formula  space group  system  method  remark  result
Si  Fd-3m  Sn replacing Si at a full screw dislocation, Burgers vector 1/2⟨110⟩, line along ⟨110⟩, core structure: glide set, reconstructed with a double period, one defect per 15.4 Å of line  r2SCAN meta-GGA  this method missed its lab check  E<sub>b</sub> to the dislocation (q = 0, E<sub>b</sub> > 0 attractive) 0.31 eV
Ge  Fd-3m  interstitial lithium atom at a 30° Shockley partial dislocation, Burgers vector 1/6⟨112⟩, line along ⟨110⟩, glide plane (111), core structure: glide set, with its core atoms paired along the line, one defect per 16.1 Å of line  r2SCAN meta-GGA  this method missed its lab check in Si  E<sub>b</sub> to the dislocation (q = +1, E<sub>b</sub> > 0 attractive) 0.37 eV
Mo  Im-3m  Ti_Mo at a ⟨100⟩-type edge dislocation, b = ⟨100⟩, ξ ∥ ⟨011⟩, (011) glide plane, defect repeated periodically every 8.9 Å along the line  DFT (PBEsol)  the same calculation in r2SCAN missed its lab check in other metals  binding energy to the dislocation (positive = attractive) 0.04 eV
Cu  Fm-3m  Pt solute substituting for Cu at the 60° dislocation with Burgers vector 1/2⟨110⟩, slip vector 1/2⟨110⟩ on (111), line sense along ⟨110⟩, one defect per 7.6 Å of dislocation length  DFT (PBEsol)  the same calculation in r2SCAN missed its lab check  binding energy to the dislocation (positive = attractive) 0.15 eV
Ru  P6<sub>3</sub>/mmc  Mn_Ru at an edge ⟨a⟩ dislocation with a prismatic glide plane, b = 1/3⟨11-20⟩, line direction [0001], slip plane (1-100), one defect per 8.5 Å of dislocation line  RPBE on PBEsol geometries  the same calculation in r2SCAN missed its lab check in other metals  binding energy to the dislocation (positive = attractive) 0.43 eV
Rh  Fm-3m  Sn on Rh's site at the 1/2⟨110⟩ edge dislocation, Burgers vector 1/2⟨110⟩, line along ⟨112⟩, glide plane (111), one defect per 9.3 Å of line  RPBE on PBEsol geometries  the same calculation in r2SCAN missed its lab check in other metals  binding energy to the dislocation (positive = attractive) 0.59 eV
GaN  P6<sub>3</sub>mc  Ni_Ga at an a-type edge threading dislocation, Burgers vector 1/3⟨11-20⟩, line along [0001], glide plane (1-100), core structure: 5/7 ring, one defect per 10.4 Å of line  HSE06 on r2SCAN geometries  the same calculation in r2SCAN missed its lab check in Si  segregation energy to the dislocation with E<sub>F</sub> at VBM + 1.6 eV, sign chosen so that positive means attraction 2.12 eV; segregation energy to the dislocation with E<sub>F</sub> at VBM + 2.8 eV, sign chosen so that positive means attraction 0.90 eV
SiC  P6<sub>3</sub>mc  B_C at an a-type edge threading dislocation, polytype 4H, 1/3⟨11-20⟩(1-100) slip system, ξ = [0001], minimum-energy core among those found, linear defect density of 1 per 10.1 Å  r2SCAN meta-GGA  this method missed its lab check in Si; may not be converged with the cell's size; a better reconstructed core would probably bind less  defect–dislocation binding energy at midgap E<sub>F</sub>, q = 0 at the core and q = -1 in the bulk, positive for attraction 3.14 eV; E<sub>b</sub> to the dislocation (q = 0, E<sub>b</sub> > 0 attractive) 4.10 eV; E<sub>b</sub> to the dislocation (q = -1, E<sub>b</sub> > 0 attractive) 2.66 eV